With RPBE//r2SCAN+rVV10, we obtain for the etch reaction CaF2(s) + 2 HBr(g) → CaBr2(g) + 2 HF(g) of bulk CaF2 in Fm-3m (remark: only r2SCAN+rVV10 has a lab check's verdict) an overall reaction energy, normalised to the number of atoms removed of 2.68 eV.
Calculations on the reaction HF(g) → HF(surface, split or whole) on α-quartz SiO2(0001) slab with 9.7 F per nm² and 4.2 adsorbed HF per nm² (1.44 nm² cell) with HSE06//r2SCAN+rVV10 (remark: not checked against measurements; a rebuilt layer, which a real surface needn't reach) yield an average reaction energy from zero to this coverage of -0.46 eV and a mean energy of reaction for raising the coverage from 2.8 per nm² to this value of -0.50 eV.
With r2SCAN-D4/SMD//B3LYP-D4, we obtain for aqueous Si-O scission with HF as the etching species (Si(OH)2F-OSi(OH)3 cluster for SiO2) (4 further explicit waters, etchant at 1 mol/L, associative path) (remark: this method missed its lab check; the change with temperature is unreliable) a log10 of the Eyring rate constant per bond (s⁻¹) at 80 °C and 1 M etchant of 5.9.
Calculations on the reaction Ni(tmeda)Cl* + Al(CH3)3Cl* → Ni(tmeda)(CH3)Cl* + Al(CH3)2Cl* on Al/Ni-terminated NiAl(110) (tmeda: tetramethylethylenediamine) with harmonic transition-state theory on r2SCAN+rVV10//rev-vdW-DF2 (remark: the same calculation in rev-vdW-DF2 missed its lab check on barriers; a lower minimum lies just before the saddle; only an estimate, as no saddle converged; further bonds break past the saddle) yield a log10 k_fwd (s⁻¹ per site, unit coverages) at 200 °C of 2.8, a log10 k_fwd (s⁻¹ per site, unit coverages) at 300 °C of 4.5 and a log10 k_fwd (s⁻¹ per site, unit coverages) at 400 °C of 5.7.